Relaxed structures from a DFT study of TiBr4 adsorbed on Si-terminated C49-TiSi2(021) (axes a < c < b)

They can include metastable forms and reference structures, such as a clean host or a free molecule. Learned potentials proposed many of the starting structures, and made any amorphous part.

A slab (Br4Si60Ti31), relaxed in rev-vdW-DF2 with the first 50 atoms held:
95
Lattice="11.7086 0 0 -1.6479 11.592 0 0 0 27.5" pbc="T T F"
Si 1.822 2.099 6
Si 10.859 4.418 6
Si 8.188 6.736 6
Si 5.517 9.055 6
Si 2.845 11.373 6
Si 8.806 2.053 6.371
Si 6.135 4.371 6.371
Si 3.464 6.689 6.371
Si 0.793 9.008 6.371
Si 9.83 11.326 6.371
Ti 7.108 0.096 7.026
Ti 4.437 2.414 7.026
Ti 1.766 4.732 7.026
Ti -0.906 7.051 7.026
Ti 8.132 9.369 7.026
Ti 11.299 2.226 7.299
Ti 8.627 4.544 7.299
Ti 5.956 6.863 7.299
Ti 3.285 9.181 7.299
Ti 0.614 11.499 7.299
Si 9.6 0.269 7.954
Si 6.929 2.587 7.954
Si 4.258 4.906 7.954
Si 1.586 7.224 7.954
Si -1.085 9.543 7.954
Si 4.876 0.222 8.325
Si 2.205 2.541 8.325
Si -0.466 4.859 8.325
Si 8.571 7.177 8.325
Si 5.9 9.496 8.325
Si 0.732 0.844 9.162
Si 9.77 3.162 9.162
Si 7.098 5.481 9.162
Si 4.427 7.799 9.162
Si 1.756 10.117 9.162
Si 7.717 0.797 9.533
Si 5.045 3.115 9.533
Si 2.374 5.434 9.533
Si -0.297 7.752 9.533
Si 8.74 10.07 9.533
Ti 3.347 1.158 10.188
Ti 0.676 3.477 10.188
Ti 9.713 5.795 10.188
Ti 7.042 8.114 10.188
Ti 4.371 10.432 10.188
Ti 10.209 0.97 10.46
Ti 7.538 3.289 10.46
Ti 4.866 5.607 10.46
Ti 2.195 7.926 10.46
Ti -0.476 10.244 10.46
Si 5.844 1.337 11.137
Si 3.172 3.655 11.137
Si 0.501 5.973 11.137
Si 9.539 8.293 11.137
Si 6.868 10.612 11.143
Si 1.146 1.322 11.515
Si 10.185 3.639 11.515
Si 7.514 5.96 11.514
Si 4.842 8.277 11.515
Si 2.172 10.597 11.514
Si 8.711 1.941 12.318
Si 6.043 4.266 12.327
Si 3.37 6.582 12.326
Si 0.702 8.901 12.327
Si 9.733 11.216 12.318
Si 3.924 1.825 12.816
Si 1.251 4.14 12.817
Si 10.292 6.46 12.815
Si 7.624 8.778 12.819
Si 4.947 11.102 12.819
Ti 11.247 2.166 13.335
Ti 8.579 4.49 13.33
Ti 5.908 6.806 13.335
Ti 3.235 9.126 13.335
Ti 0.567 11.444 13.33
Ti 6.463 2.051 13.618
Ti 3.788 4.365 13.616
Ti 1.117 6.683 13.616
Ti 10.158 9.006 13.618
Ti 7.488 11.326 13.639
Si 5.8 9.381 14.345
Si 4.791 0.13 14.371
Si 2.118 2.439 14.37
Si -0.555 4.758 14.37
Si 8.492 7.08 14.371
Si 8.883 2.159 14.636
Si 6.216 4.465 14.644
Si 3.542 6.779 14.643
Si 0.875 9.101 14.644
Si 9.924 11.417 14.636
Br 7.175 10.978 17.448
Br 0.681 0.569 17.765
Br 9.514 3.078 17.757
Ti 10.194 0.958 18.507
Br 10.044 0.795 20.828

A slab (Br4Si60Ti31), relaxed in rev-vdW-DF2 with the first 50 atoms held:
95
Lattice="11.7086 0 0 -1.6479 11.592 0 0 0 27.5" pbc="T T F"
Si 1.822 2.099 6
Si 10.859 4.418 6
Si 8.188 6.736 6
Si 5.517 9.055 6
Si 2.845 11.373 6
Si 8.806 2.053 6.371
Si 6.135 4.371 6.371
Si 3.464 6.689 6.371
Si 0.793 9.008 6.371
Si 9.83 11.326 6.371
Ti 7.108 0.096 7.026
Ti 4.437 2.414 7.026
Ti 1.766 4.732 7.026
Ti -0.906 7.051 7.026
Ti 8.132 9.369 7.026
Ti 11.299 2.226 7.299
Ti 8.627 4.544 7.299
Ti 5.956 6.863 7.299
Ti 3.285 9.181 7.299
Ti 0.614 11.499 7.299
Si 9.6 0.269 7.954
Si 6.929 2.587 7.954
Si 4.258 4.906 7.954
Si 1.586 7.224 7.954
Si -1.085 9.543 7.954
Si 4.876 0.222 8.325
Si 2.205 2.541 8.325
Si -0.466 4.859 8.325
Si 8.571 7.177 8.325
Si 5.9 9.496 8.325
Si 0.732 0.844 9.162
Si 9.77 3.162 9.162
Si 7.098 5.481 9.162
Si 4.427 7.799 9.162
Si 1.756 10.117 9.162
Si 7.717 0.797 9.533
Si 5.045 3.115 9.533
Si 2.374 5.434 9.533
Si -0.297 7.752 9.533
Si 8.74 10.07 9.533
Ti 3.347 1.158 10.188
Ti 0.676 3.477 10.188
Ti 9.713 5.795 10.188
Ti 7.042 8.114 10.188
Ti 4.371 10.432 10.188
Ti 10.209 0.97 10.46
Ti 7.538 3.289 10.46
Ti 4.866 5.607 10.46
Ti 2.195 7.926 10.46
Ti -0.476 10.244 10.46
Si 5.842 1.344 11.106
Si 0.508 5.973 11.106
Si 9.518 8.293 11.141
Si 6.871 10.591 11.141
Si 3.179 3.663 11.152
Si 1.107 1.276 11.491
Si 10.174 3.643 11.502
Si 7.489 5.969 11.531
Si 4.856 8.254 11.531
Si 2.175 10.586 11.502
Si 8.703 1.948 12.32
Si 6.015 4.28 12.337
Si 3.391 6.556 12.337
Si 0.704 8.891 12.32
Si 9.711 11.19 12.322
Si 10.328 6.458 12.728
Si 4.94 11.134 12.728
Si 3.96 1.804 12.809
Si 1.229 4.174 12.808
Si 7.615 8.774 12.865
Ti 11.201 2.172 13.321
Ti 8.587 4.508 13.334
Ti 3.254 9.137 13.333
Ti 0.574 11.396 13.321
Ti 5.922 6.822 13.505
Ti 6.465 2.038 13.565
Ti 1.107 6.688 13.565
Ti 10.167 8.989 13.613
Ti 7.468 11.331 13.613
Ti 3.774 4.347 13.682
Si 1.956 2.253 14.13
Si 8.618 7.005 14.34
Si 5.722 9.518 14.339
Si 4.844 0.096 14.365
Si -0.588 4.81 14.365
Si 8.877 2.157 14.645
Si 0.887 9.092 14.646
Si 9.902 11.41 14.636
Si 6.295 4.379 14.659
Si 3.452 6.852 14.658
Br 2.861 3.292 16.058
Ti 4.864 5.612 16.434
Br 6.469 7.458 16.396
Br 6.088 4.013 17.775
Br 3.121 6.583 17.795
